First-principles data

| Formula | Symmetry | Case | Functional | Remark | net magnetization [μB/atom] |
|---|---|---|---|---|---|
| rocksalt MnO (001) surface | - | film thickness 6.5 Å | optB88-vdW | not the ground state | 2.42 |
| Cd2 Mn3 Te5 (11-20) surface | #160 | film thickness 6.8 Å | PBEsol | not the ground state | 1.48 |